Computed values

Task: estimate the rev-vdW-DF2 result for a two-dimensional structure of CdTeMoO₆ [P-42₁m, no. 113] (2 layers thick).
Answer: calculated band gap 3.04 eV
As measured, bulk CdTeMoO6 (tetragonal, P-421m) has a band gap of 3.59 eV.

Q: What does vdW-DF-cx give for SnZrSr₂O₆ [P4/mbm, no. 127]?
A: The calculated band gap is 2.52 eV.

Q: What does DFT (PBEsol) give for a (0001)-oriented slab of Ti₃Hf (t ≈ 9 Å, outermost Hf atoms replaced with Zr)?
A: The calculated band gap is 0.00 eV.

Task: estimate the DFT (PBE) result for the (11-20) surface of HfTaN2 [P-6m2] (6.1 Å film).
Answer: calculated band gap 0.00 eV

Q: What does PBE0@PBE give for a two-dimensional structure of Ga₂AlIn₃S₃Se₃ [Cm, no. 8] (3 layers thick) (remark: doubtful: differences from other cells or methods may come from unequal k-meshes, smearings or other settings)?
A: The calculated band gap is 2.23 eV.

Q: What does HSE06@PBE give for a two-dimensional structure of In₂SeS [R3m, no. 160] (4 layers thick)?
A: The calculated band gap is 1.28 eV.

Q: What does HSE06 hybrid DFT give for the (001) surface of TiV3O8 [Immm] (9.8 Å film)?
A: The calculated band gap is 0.00 eV.

Q: What does DFT (PBE) give for bismuth oxyselenide (Bi₂O₂Se) [I4/mmm, no. 139]?
A: The calculated band gap is 0.51 eV.

Task: estimate the DFT (PBE) result for a (010)-oriented slab of NiFeB (~8 Å thick ({100} of the parent tetragonal lattice), outermost Fe replaced by Pd).
Answer: calculated band gap 0.00 eV

Task: estimate the HSE03 result for GaInSe₂ [R3m, no. 160].
Answer: calculated band gap 0.82 eV

Task: estimate the r2SCAN meta-GGA result for a (001)-oriented slab of titanium disilicide (TiSi₂) (thickness: approx. 8 Å).
Answer: calculated band gap 0.00 eV

Q: What does DFT (PBE) give for NaLiBa2Pd2H6 [P-3m1]?
A: The calculated band gap is 1.28 eV.

Task: estimate the DFT (PBE) result for the (11-20) face of lithium niobite (LiNbO₂) (4.4 Å thick).
Answer: calculated band gap 0.00 eV

Task: estimate the HSE06@PBE result for an AlIn₂Sb₃(11-20) slab [P3m1, no. 156] (4.5 Å thick).
Answer: calculated band gap 1.72 eV

Task: estimate the PBE+D3(BJ) result for a sheet of ScBi2SbTe6 [Cm] (2 layers).
Answer: calculated band gap 0.58 eV

Q: What does PBE+U give for Ti₂N₂O [Cc, no. 9]?
A: The calculated band gap is 1.75 eV.